Ta(NH$_3$)Br$_4$(ads) on nitrogen-terminated ε-TaN(10-11); rev-vdW-DF2 (remark: some starts fell apart, so it may be short-lived); minimum bond length from adsorbed-species tantalum to surface nitrogen: 2.05 Å; shortest Ta-Ta bond length at the adsorbate/surface interface: 2.81 Å; minimum bond length from adsorbed-species bromine to surface tantalum: 2.61 Å; largest Ta-Br bond length inside the adsorbate: 2.93 Å; intra-adsorbate Ta–N bond length: 2.27 Å; largest N-H bond length inside the adsorbate: 1.04 Å